DFT results

We ran SevenNet-0 (machine-learned potential) on Fe3CoNi [P4mm] (remark: without LO-TO splitting) and found that its ω_max(Γ) is 280 cm-1.
We ran PBEsol on AsCuTe3 [Cmc2_1, #36] (remark: without LO-TO splitting) and found that its ω_max(Γ) is 193 cm-1.